First-principles data

We ran r²SCAN+D3(BJ) on HgCl [I4/mmm, tetragonal] (+1% biaxial strain in the (100) plane) (remark: doubtful) and found that its mean distance to the nearest neighbour is 2.467 Å and its shortest distance from Hg to its first shell of neighbours is 2.467 Å.
When a sheet of CdZnCl4 is calculated with PBEsol, the mean distance to the nearest neighbour is 2.484 Å, the height between the outermost atoms is 2.838 Å, the lattice constant a is 3.648 Å, the lattice constant b is 6.381 Å and the mean distance from the Cd site to its 6 nearest neighbours is 2.605 Å.
When BaSrZrPbO6 [Pmmm, orthorhombic] (on the lattice of BaSrZrTiO6) is calculated with PBEsol, the mean distance to the nearest neighbour is 2.177 Å and the mean distance from the Pb site to its 6 nearest neighbours is 2.047 Å.
We ran PBE on a freestanding sheet of WS2 (+1% biaxial strain in its plane) and found that its mean distance to the nearest neighbour is 2.432 Å, its height between the outermost atoms is 3.471 Å, its shortest distance from W to its first shell of neighbours is 2.408 Å and its longest distance from W to its first shell of neighbours is 2.798 Å.